{"compound": "Mg3Zn4S7", "space_group": "No. 160", "method": "DFT (LDA)", "calculated smallest direct gap [eV]": 1.997}
{"compound": "HfNbP2", "space_group": "No. 160", "method": "MACE-MPA-0 (machine-learned potential)", "shear modulus (Hill average) [GPa]": 75.28, "Young's modulus (Hill average) [GPa]": 188.5, "elastic constant C11 [GPa]": 210.8, "elastic constant C12 [GPa]": 47.25, "elastic constant C13 [GPa]": 105.5, "elastic constant C33 [GPa]": 215.8}
{"compound": "kesterite-type CZGeS", "system": "-1.5% biaxial strain parallel to (110)", "method": "PBE0-1/3", "calculated smallest direct gap [eV]": 3.442, "experimental value": "unstrained Cu2ZnGeS4 (kesterite, I-4): optical gap = 1.85 eV (powder, 298 K, direct-transition Tauc plot, synthesized with 5% sulfur excess, diffuse reflectance)"}
{"compound": "lithium azide", "space_group": "No. 166", "method": "PBEsol+D3(BJ)", "volume [Å³/atom]": 11}